Computed values

| compound | case | theory | remark | result |
|---|---|---|---|---|
| elementary step AlF2* + * → AlF* + F* on Rh(100) | - | harmonic transition-state theory on optB88-vdW//rev-vdW-DF2 | the same calculation in rev-vdW-DF2 missed its lab check on barriers | log10(k_f/s⁻¹) at 200 °C 3.3; log10(k_f/s⁻¹) at 300 °C 4.9; log10(k_f/s⁻¹) at 400 °C 6.0; log10 of the reverse rate constant in s⁻¹ at 300 °C, per site at unit coverages 9.9 |
| bare monoclinic HfO2(-111) | C atom (bonded to 3 H and C; 3.8 Å above the adsorbate-free surface's top heavy atom; one of 2 alike) of intact adsorbed SiH3(NiPr2), coverage 0.76 per nm² | r2SCAN ΔSCF on r2SCAN+rVV10 geometries | not checked against measurements; at best metastable, as a reacted form is lower | C 1s BE shift (reference: C attached to C and 3 H in SiH3(NiPr2) vapor) -0.61 eV; C 1s BE shift due to initial-state effects (ref. C bound to 3 H and C in SiH3(NiPr2) vapour) 0.38 eV; final-state contribution to the C 1s core-level shift relative to C bonded to 3 H and C in gas-phase SiH3(NiPr2) -0.99 eV |
| SiMe3(NMe2) adsorbed on a free monolayer of MoSe2 | coverage 0.66 × 10¹⁴ cm⁻², molecular state | r2SCAN+rVV10 | not checked against measurements | binding energy to the surface (negative if bound) -0.54 eV |
| pristine GaN(10-10) | C atom (bonded to 3 H and C; one of 2 alike) of intact adsorbed acetylacetone (enol), coverage 1.01 × 10¹⁴ cm⁻² | r2SCAN on r2SCAN+rVV10 geometries | at best metastable, as a reacted form is lower | Bader effective charge of carbon in the ground state -0.02 e; atoms-in-molecules (AIM) charge on C with the core vacancy present and its charge counted -1.12 e; increase in the adsorbate's Bader electron population with the core hole (an overestimate of the charge transfer) 0.24; spread of initial-state C 1s binding-energy shifts over like sites (maximum minus minimum) 0.16 eV |